At the r²SCAN level, Sr2H3I [P-3m1] shows a √⟨u_c²⟩ of Sr at 298 K of 0.104 angstrom, a Sr RMS displacement ⊥ c at 298 K of 0.110 angstrom, a √⟨u_c²⟩ of H at 298 K of 0.189 angstrom, a H RMS displacement ⊥ c at 298 K of 0.177 angstrom, a √⟨u_c²⟩ of I at 298 K of 0.110 angstrom and an I RMS displacement ⊥ c at 298 K of 0.120 angstrom. According to r²SCAN, LaScS3 [Pnma] has an rms vibrational amplitude of S in the a direction at 298 K of 0.092 angstrom, a b-axis RMS displacement of S at 298 K of 0.096 angstrom and a √⟨u_c²⟩ of S at 298 K of 0.100 angstrom. According to r²SCAN, ScNbNi2Sn2 [R3m] has a √⟨u_c²⟩ of Sn at 298 K of 0.066 angstrom and a Sn RMS displacement ⊥ c at 298 K of 0.065 angstrom. According to r²SCAN, LS2 (Li2Si2O5) [Pbcn] has an rms vibrational amplitude of Li in the a direction at 298 K of 0.100 angstrom, a b-axis RMS displacement of Li at 298 K of 0.110 angstrom, a √⟨u_c²⟩ of Li at 298 K of 0.109 angstrom, an rms vibrational amplitude of Si in the a direction at 298 K of 0.073 angstrom, a b-axis RMS displacement of Si at 298 K of 0.066 angstrom and a √⟨u_c²⟩ of Si at 298 K of 0.070 angstrom. At the r²SCAN level, BaTb2ZnO5 [Pnma] shows an rms vibrational amplitude of Ba in the a direction at 298 K of 0.086 angstrom, a b-axis RMS displacement of Ba at 298 K of 0.083 angstrom, a √⟨u_c²⟩ of Ba at 298 K of 0.094 angstrom, an rms vibrational amplitude of Tb in the a direction at 298 K of 0.060 angstrom, a b-axis RMS displacement of Tb at 298 K of 0.063 angstrom and a √⟨u_c²⟩ of Tb at 298 K of 0.062 angstrom. At the r²SCAN level, Sr2Np2O7 [P21/m] shows an rms vibrational amplitude of O in the a direction at 298 K of 0.095 angstrom, a b-axis RMS displacement of O at 298 K of 0.098 angstrom and a √⟨u_c²⟩ of O at 298 K of 0.092 angstrom. According to r²SCAN, BaIn2Si3O10 [P21/m] has an rms vibrational amplitude of Ba in the a direction at 298 K of 0.086 angstrom, a b-axis RMS displacement of Ba at 298 K of 0.088 angstrom, a √⟨u_c²⟩ of Ba at 298 K of 0.077 angstrom, an rms vibrational amplitude of In in the a direction at 298 K of 0.071 angstrom, a b-axis RMS displacement of In at 298 K of 0.071 angstrom and a √⟨u_c²⟩ of In at 298 K of 0.065 angstrom. According to r²SCAN, La2AgGaS5 [Cmc21] has an rms vibrational amplitude of Ga in the a direction at 298 K of 0.086 angstrom, a b-axis RMS displacement of Ga at 298 K of 0.111 angstrom, a √⟨u_c²⟩ of Ga at 298 K of 0.089 angstrom, an rms vibrational amplitude of S in the a direction at 298 K of 0.095 angstrom, a b-axis RMS displacement of S at 298 K of 0.103 angstrom and a √⟨u_c²⟩ of S at 298 K of 0.098 angstrom.